{"compound": "the reaction O2* → 2 O* on Ru(0001) precovered with 5.9 Cl per nm²", "system": "1.02 nm² cell", "method": "RPBE//rev-vdW-DF2", "remark": "any barrier to entering the layer is left out", "TS energy vs. gas-phase reactant [eV]": -0.87}
{"compound": "the reaction HI* → H* + I* on Ir(111) precovered with 7.8 CO per nm²", "system": "1.03 nm² cell", "method": "optB88-vdW//rev-vdW-DF2", "remark": "the same calculation in rev-vdW-DF2 missed its lab check on clean surfaces' barriers; the layer rearranges into a higher form than its reference, and a lower one may exist; any barrier to entering the layer is left out; the saddle is mainly another motion than the bond's breaking", "TS energy vs. gas-phase reactant [eV]": -0.25}
{"compound": "dissociation of adsorbed HCHO into adsorbed CH2 and O on Mo(110) with 1.7 preadsorbed ethylbenzene molecules per nm²", "system": "1.75 nm² cell, PhEt: ethylbenzene", "method": "RPBE//rev-vdW-DF2", "remark": "the search may have missed a lower arrangement of the layer; any barrier to entering the layer is left out", "TS energy vs. gas-phase reactant [eV]": -0.81}
{"compound": "Rh(acac)(CO)2(a) → Rh(acac)(CO)(a) + CO(a) over Rh(211) carrying a preadsorbed O layer of 7.9 per nm²", "system": "1.78 nm² cell, acac: acetylacetonate", "method": "RPBE//rev-vdW-DF2", "TS energy vs. gas-phase reactant [eV]": 2.41}